Computed values

zinc-blende carborundum, Mg substituting for C (Mg_C)
functional: r2SCAN with HSE06 band edges
transition level above valence band (+1/0): 1.94 eV
transition level below conduction band (+1/0): 0.28 eV